Simulation summary

According to r2SCAN meta-GGA, tetragonal MgCdSn8Te10 (P4/m, tetragonal) has a density of 6.253 g/cm³, a mean distance to the nearest neighbour of 3.085 Å, a lattice constant a of 9.960 Å, a lattice constant c of 6.324 Å, a mean distance from Cd to its 6 nearest neighbours of 3.102 Å and a mean distance from Mg to its 6 nearest neighbours of 3.060 Å.
At the GGA-PBEsol level, triclinic K4H4SeS3 (P1, triclinic) shows a density of 1.468 g/cm³, a mean distance to the nearest neighbour of 1.975 Å, a lattice constant a of 6.613 Å, a lattice constant b of 6.739 Å, a lattice constant c of 9.663 Å and a mean distance from Se to its nearest neighbour of 1.486 Å.
According to r2SCAN meta-GGA, orthorhombic InAl3AsP3 (Pmm2, orthorhombic) has a density of 3.391 g/cm³, a mean distance to the nearest neighbour of 2.395 Å, a lattice constant a of 3.976 Å, a lattice constant b of 7.956 Å, a lattice constant c of 5.628 Å and a mean distance from As to its 4 nearest neighbours of 2.459 Å.
At the r2SCAN meta-GGA level, tetragonal Zr4MoC4 (I4/m, tetragonal) shows a density of 6.837 g/cm³, a mean distance to the nearest neighbour of 2.202 Å, a lattice constant a of 7.220 Å, a lattice constant c of 4.743 Å and a mean distance from Zr to its 5 nearest neighbours of 2.326 Å.
At the r2SCAN meta-GGA level, K3RbAuBr2Cl (Pm) shows a density of 3.392 g/cm³, a mean distance to the nearest neighbour of 3.262 Å, a lattice constant a of 8.118 Å, a lattice constant b of 4.666 Å, a lattice constant c of 8.151 Å and a β of the conventional cell of 109.4 °.
According to r2SCAN meta-GGA, monoclinic Ag10AlCd (C2/m, monoclinic) has a density of 9.727 g/cm³, a mean distance to the nearest neighbour of 2.859 Å, a lattice constant a of 9.662 Å, a lattice constant b of 8.764 Å, a lattice constant c of 4.997 Å and a β of the conventional cell of 100.6 °.
At the GGA-PBEsol level, tetragonal Mn2CoRh5Al8 (I4/mmm, tetragonal) shows a density of 7.332 g/cm³, a mean distance to the nearest neighbour of 2.538 Å, a lattice constant a of 4.140 Å, a lattice constant c of 23.76 Å, a mean distance from Co to its 8 nearest neighbours of 2.526 Å and a mean distance from Rh to its 8 nearest neighbours of 2.556 Å.
At the GGA-PBEsol level, MnFe3Co2Ni4 (Pmm2) (remark: doubtful) shows a density of 9.031 g/cm³, a mean distance to the nearest neighbour of 2.426 Å, a lattice constant a of 2.443 Å, a lattice constant b of 3.533 Å, a lattice constant c of 12.25 Å and a mean distance from Fe to its 12 nearest neighbours of 2.469 Å.
According to HSE06 hybrid DFT, monoclinic B8C4Se3S (C2, monoclinic) has a density of 4.426 g/cm³, a mean distance to the nearest neighbour of 1.750 Å, a lattice constant a of 6.020 Å, a lattice constant b of 8.354 Å, a lattice constant c of 6.020 Å and a β of the conventional cell of 90.01 °.
According to r2SCAN+D3(BJ), monoclinic SnPtS4 (P2/m, monoclinic) has a density of 5.877 g/cm³, a mean distance to the nearest neighbour of 2.422 Å, a mean distance from Sn to its 6 nearest neighbours of 2.555 Å and a mean distance from Pt to its 6 nearest neighbours of 2.399 Å.
According to r2SCAN meta-GGA, orthorhombic ZrNb2Pt (Ama2, orthorhombic) has a density of 10.81 g/cm³, a mean distance to the nearest neighbour of 2.691 Å, a lattice constant a of 5.244 Å, a lattice constant b of 7.453 Å, a lattice constant c of 7.424 Å and a mean distance from Nb to its 14 nearest neighbours of 3.051 Å.
According to GGA-PBEsol, monoclinic Fe2Ir2Rh2Pt3 (Cm, monoclinic) (remark: not the ground state) has a density of 17.29 g/cm³, a mean distance to the nearest neighbour of 2.640 Å, a lattice constant a of 8.438 Å, a lattice constant b of 3.828 Å, a lattice constant c of 8.047 Å and a β of the conventional cell of 107.9 °.
According to HSE06 hybrid DFT, orthorhombic Sn3SiGe4C8 (Fmm2, orthorhombic) has a density of 6.134 g/cm³, a mean distance to the nearest neighbour of 1.991 Å, a lattice constant a of 6.649 Å, a lattice constant b of 6.659 Å, a lattice constant c of 18.85 Å and a mean distance from Si to its 4 nearest neighbours of 1.901 Å.
According to r2SCAN meta-GGA, tetragonal ordered SnTe0.5Se0.5 (P4/mmm, tetragonal) has a density of 6.186 g/cm³, a mean distance to the nearest neighbour of 3.098 Å, a mean distance from Te to its 6 nearest neighbours of 3.100 Å and a mean distance from Se to its 6 nearest neighbours of 3.100 Å.
According to HSE06 hybrid DFT, monoclinic Cs3KAg2SbAs (Pm, monoclinic) has a density of 4.559 g/cm³, a mean distance to the nearest neighbour of 3.146 Å, a lattice constant a of 6.748 Å, a lattice constant b of 6.645 Å, a lattice constant c of 7.217 Å and a β of the conventional cell of 106.9 °.
At the GGA-PBEsol level, Cu4Sn2Te5S (P1) shows a density of 6.099 g/cm³, a mean distance to the nearest neighbour of 2.458 Å, a lattice constant a of 7.265 Å, a lattice constant b of 7.280 Å, a lattice constant c of 7.302 Å and a mean distance from S to its 4 nearest neighbours of 2.323 Å.